Computed values

The (101̄0) surface of Ni₁₈SiSb₁₇ (space group P6̄2m) (slab: large) was studied in r²SCAN, where its E_ad of H using r²SCAN equals -0.41 eV, its E_ad of S using r²SCAN equals -1.05 eV and its difference in adsorption energies (H minus S) at the r²SCAN level equals 0.64 eV.
Y9RhTe8 (space group R-3) was studied in r²SCAN+rVV10, where its calculated density equals 6.15 g/cm³, its decomposition energy ΔE_d (compound minus competing phases) equals 1 meV atom⁻¹, its cohesive energy equals 5.12 eV/atom and its electronic DOS g(E_F) equals 0.44 per eV per atom.
Within r²SCAN, the (210) surface of Ca2Pt2O7 (space group Fd-3m) is found to have a surface formation energy of 1.6 J/m².
Within r²SCAN, Ta₂Ni₂Pt (space group I4/mmm) is found to have a calculated band gap of 0.0 eV.
Within r²SCAN, Fe₁₅Pd₄₄P (space group P4/m) is found to have an average volume per atom of 14 A^3/atom.
Within r²SCAN, ErMo₁₅C₈ (space group P1) is found to have an E_f of -0.1 eV/atom.
The (0001) surface of delafossite AgAlO2 (space group R-3m) (slab: large) was studied in the study of adsorption in HSE06 (starting from r²SCAN+rVV10's structures), where its adsorption energy E_ads of CO calculated with the HSE06 hybrid functional equals -1.43 eV.
Li3GeTeSe2 (space group P21/c) was studied in r²SCAN+rVV10, where its calculated density equals 3.88 g/cm³, its decomposition energy ΔE_d (compound minus competing phases) equals 54 meV atom⁻¹ and its cohesive energy equals 3.32 eV/atom.
Pb3SnTe4 (space group Pm-3m) was studied in r²SCAN+rVV10, where its shear modulus G equals 28 GPa and its Young's modulus equals 70 GPa.
zinc-blende BAs was studied in r²SCAN for the defects, against the other code's G0W0 band edges, where its p-type doping limit above the G0W0 VBM equals -0.51 eV and its E_CBM(G0W0) − E_F at the n-type doping limit equals -0.42 eV.
Within r²SCAN+rVV10, LiCdAlF6 (space group P6322) is found to have a B_0 of 89 GPa.
Within HSE06, HfSiPO₂N₃ (space group P2₁/c) is found to have a calculated E_g (direct) of 4.55 eV.
Within r²SCAN, SrCuO₂ (space group Cmcm) is found to have an average volume per atom of 14 A^3/atom.
LiSrYbAlSbSe₂ (space group P6₃/mmc) was studied in HSE06, where its calculated E_g (direct) equals 1.87 eV and its calculated E_g (with SOC) equals 1.17 eV.
Within r²SCAN, half-Heusler ThPtSn is found to have a calculated band gap of 0.9 eV.
Within r²SCAN+D4, Sb₃AsTe₂ (space group P3m1) is found to have an equilibrium crystal shape (ECS) elongation of 1, a flatness of the equilibrium crystal habit of 2.88, a surface area fraction of the dominant form on the equilibrium crystal shape of 56 %, a surface energy weighted by Wulff facet area fractions of 0.25 J/m² and a formation energy of a 5 nm nanoparticle of 0.023 eV/atom.